First-principles data

formula & system & theory & remark & result \\
\hline
H transfer from adsorbed CH$_3$C(CH$_2$)NCHCH to the Ni/Si-terminated NiSi(010) surface (unit cell with b < a < c) to give CH$_2$C(CH$_2$)NCHCH* and H* & - & r²SCAN+rVV10//rev-vdW-DF2 & the same calculation in rev-vdW-DF2 missed its lab check & activation barrier relative to the adsorbed reactant 0.77 eV \\
splitting of surface-bound AlI$_3$ into surface-bound AlI$_2$ and I on the Al/Co-terminated (110) face of CoAl already carrying 3.3 CH$_2$CHCH$_2$ adsorbates per square nanometer & 0.91 nm² surface supercell & r²SCAN+rVV10//rev-vdW-DF2 & the same calculation in rev-vdW-DF2 missed its lab check on clean surfaces' barriers; the barrier may be too high, as the path starts above the reactants' lowest state; the saddle has no imaginary mode on a rigid slab; the slab's lower magnetic state isn't used & activation barrier relative to the adsorbed reactant 1.27 eV; transition-state energy relative to the gas-phase reactant -1.25 eV; TS energy shift, covered minus clean surface, gas-referenced 2.46 eV \\
the reaction Ru(tmm)(CO)3* → Ru(CH2C(CH)CH2)(CO)3* + H* on Al-terminated RuAl(100) precovered with 5.0 C2H5 per nm² & 1.61 nm² cell, tmm: trimethylenemethane & optB88-vdW//rev-vdW-DF2 & the same calculation in rev-vdW-DF2 missed its lab check on clean surfaces' barriers & activation barrier relative to the adsorbed reactant 2.49 eV; transition-state energy relative to the gas-phase reactant 1.96 eV \\
reaction CH4* → CH3* + H* on Ru/Si-terminated CsCl-type RuSi(110) precovered with 8.2 CH3 per nm² & 0.97 nm² surface supercell & RPBE//rev-vdW-DF2 & the surface itself rearranges; the barrier may be too high, as the path starts above the reactants' lowest state; the layer rearranges into a higher form than its reference, and a lower one may exist & activation barrier relative to the adsorbed reactant 2.69 eV \\
loss of one H atom from adsorbed CH$_3$OH to the Mo(110) surface, leaving CH$_2$OH* and H*, at a (CH$_3$)$_3$CN precoverage of 2.9 per nm² & 1.75 nm² surface supercell & rev-vdW-DF2 & this method missed its lab check on clean surfaces' barriers & activation barrier relative to the adsorbed reactant 0.81 eV; reverse barrier height, E$_b$,rev, from products at infinite separation on the surface 1.52 eV; transition-state energy relative to the gas-phase reactant 0.34 eV \\
surface reaction Rh(hfac)(CO)$_2$* -> Rh(hfac)(CO)* + CO* over the (211) facet of Rh precovered with 5.6 Al per nm² & 1.78 nm² cell, hfac: hexafluoroacetylacetonate & RPBE//rev-vdW-DF2 & it may split as it lands & activation barrier relative to the adsorbed reactant 0.27 eV \\
splitting of surface-bound CHNH$_2$ into surface-bound CNH$_2$ and one hydrogen adatom on the molybdenum/silicon-terminated (110) face of tetragonal MoSi$_2$ & - & RPBE//rev-vdW-DF2 & - & activation barrier relative to the adsorbed reactant 0.62 eV \\
reaction Ta((CH3)3CN)(HN(CH3)2)(N(CH3)2)(NH)* → Ta((CH3)3CN)(N(CH3)2)(NH)* + HN(CH3)2* on N-terminated ε-TaN(10-11) & - & r²SCAN+rVV10//rev-vdW-DF2 & the same calculation in rev-vdW-DF2 missed its lab check; only an estimate, as no saddle converged & activation barrier relative to the adsorbed reactant 0.76 eV \\
the reaction Si(CH3)2(N(C(CH3)(NCH(CH3)2))(CH(CH3)2))* → Si(CH3)(N(C(CH3)(NCH(CH3)2))(CH(CH3)2))* + CH3* on Co(0001) & - & optB88-vdW//rev-vdW-DF2 & the same calculation in rev-vdW-DF2 missed its lab check & activation barrier relative to the adsorbed reactant 0.90 eV \\
reaction NiCp(NO)* → Ni(Cp)* + NO* on Ni-terminated δ-Ni2Si(100) (axes b < a < c) precovered with 13.4 Si per nm² & 1.05 nm² surface supercell & optB88-vdW//rev-vdW-DF2 & the same calculation in rev-vdW-DF2 missed its lab check on clean surfaces' barriers; an adsorbed state may be short-lived & activation barrier relative to the adsorbed reactant 0.66 eV \\
reaction iPr-amd* → CH3CH(CH3)NCCH3* + CH3CH(CH3)N* on Al-terminated Ni2Al3(10-11) & iPr-amd: N,N'-diisopropylacetamidinate & r²SCAN+rVV10//rev-vdW-DF2 & the same calculation in rev-vdW-DF2 missed its lab check & activation barrier relative to the adsorbed reactant 0.57 eV \\
splitting of the cyclic adsorbate CH(O)CHCHCHCHCH into adsorbed C$_6$H$_6$ and one oxygen adatom on the (110) face of tungsten & - & optB88-vdW//rev-vdW-DF2 & the same calculation in rev-vdW-DF2 missed its lab check & activation barrier relative to the adsorbed reactant 0.19 eV \\
Ir(CH$_2$CHCH$_2$)(CO)$_3$* dissociation to Ir(CH$_2$CHCH$_2$)(CO)$_2$* + CO* on CO-precovered Ir(111) (5.6 CO nm⁻²) & 1.61 nm² surface supercell & rev-vdW-DF2 & this method missed its lab check on clean surfaces' barriers; a bond is so stretched that an adsorbate may be little more than its pieces; a ligand is bound by another atom than usual; an adsorbed state may be short-lived; the barrier may be far too high, as the path may not begin at the reactant's lowest pose & activation barrier relative to the adsorbed reactant 0.89 eV \\
CHCCHC* → CCHCC* + H* on Si-terminated HfSi(210) (b < c < a) & - & RPBE//rev-vdW-DF2 & - & activation barrier relative to the adsorbed reactant 1.39 eV \\
N$_2$H$_4$* dissociation to NH$_2$NH* and H* on the PhEt-covered Ru(10-15) surface (1.8 PhEt/nm²) & 1.69 nm² cell, PhEt: ethylbenzene & RPBE//rev-vdW-DF2 & - & activation barrier relative to the adsorbed reactant 0.73 eV; reverse barrier height, E$_b$,rev, from products at infinite separation on the surface 1.11 eV \\
SiHCl$_3$* → SiHCl$_2$* + Cl* elementary reaction on Si-terminated TaSi$_2$ ((10-12) facet) with an Cl precoverage of 7.9 per nm² & 1.53 nm² surface supercell & optB88-vdW//rev-vdW-DF2 & the same calculation in rev-vdW-DF2 missed its lab check on clean surfaces' barriers; the surface itself rearranges; the layer rearranges into a lower form than its reference; the layer has a lower arrangement that the search missed; counts from the reactant's rearranged layer; the top may be too high, as its layer is in a higher form than the reactant's; may include a further rebuilding of the surface & activation barrier relative to the adsorbed reactant 1.83 eV \\
the reaction Co(acac)3* → Co(CH3C(O)CHC(CH2)O)(acac)2* + H* on Co/Si-terminated CoSi(100) precovered with 1.3 acac per nm² & 1.56 nm² cell, acac: acetylacetonate & rev-vdW-DF2 & this method missed its lab check on clean surfaces' barriers & activation barrier relative to the adsorbed reactant 0.82 eV \\
reaction acac* → CH3C(CH)O* + CH3CO* on Co/Si-terminated CoSi2(110) & acac: acetylacetonate & r²SCAN+rVV10//rev-vdW-DF2 & the same calculation in rev-vdW-DF2 missed its lab check & activation barrier relative to the adsorbed reactant 0.64 eV \\
Al(CH$_3$O)–H bond-breaking step AlH(CH$_3$O)* → Al(CH$_3$O)* + H* on Al-terminated D023-ZrAl$_3$(110) & - & rev-vdW-DF2 & this method missed its lab check & activation barrier relative to the adsorbed reactant 0.61 eV \\
reaction Hf(cyclo[C(CH2)CHCHCHCH])(CH3O)(MeCp)(CH3)* → Hf(CH3O)(MeCp)(CH3)* + cyclo[C(CH2)CHCHCHCH]* on Hf/N-terminated HfN(100) & - & optB88-vdW//rev-vdW-DF2 & the same calculation in rev-vdW-DF2 missed its lab check; an adsorbate's ring lies on the surface, and has nearly left its metal; the saddle has no imaginary mode on a rigid slab & activation barrier relative to the adsorbed reactant 0.39 eV \\
dissociation of adsorbed Al(CH$_3$)Cl into adsorbed AlCl and CH$_3$ on the Al-terminated NiAl(100) surface & - & RPBE//rev-vdW-DF2 & - & activation barrier relative to the adsorbed reactant 0.45 eV \\
reaction cyclo[CH(CH$_3$)CH$_2$N(CH$_3$)$_2$SiHO]* → SiHOCH(CH$_2$N(CH$_3$)$_2$)(CH$_3$)* on Ni(111) & - & rev-vdW-DF2 & this method missed its lab check; only an estimate, as no saddle converged & activation barrier relative to the adsorbed reactant 0.41 eV \\
decomposition of SiHI$_2$* to SiHI* and I* on the Sc/Si-terminated (010) surface of ScSi indexed with c < a < b & - & RPBE//rev-vdW-DF2 & the saddle has no imaginary mode on a rigid slab; a reactant or product has no intact minimum; further bonds break past the saddle & activation barrier relative to the adsorbed reactant 0.02 eV \\
reaction Cu(iPr-amd)* → Cu(CH3CH(CH2)NC(CH3)NCH(CH3)CH3)* + H* on Al-terminated θ-CuAl2(001) precovered with 0.5 iPr-amd per nm² & 1.83 nm² cell, iPr-amd: N,N'-diisopropylacetamidinate & RPBE//rev-vdW-DF2 & the surface itself rearranges & activation barrier relative to the adsorbed reactant 2.09 eV; transition-state energy relative to the gas-phase reactant -0.56 eV; TS energy shift, covered minus clean surface, gas-referenced 0.72 eV \\